SevenNet-l3i5 (machine-learned potential) predicts that RuCo5 [Amm2] (ε_biax = +3% in the (100) plane) has a volume of 12.0 Å³ per atom.
PBE gives ordered Sn0.125Si0.875 [P-43m] a volume of 22.1 Å³ per atom.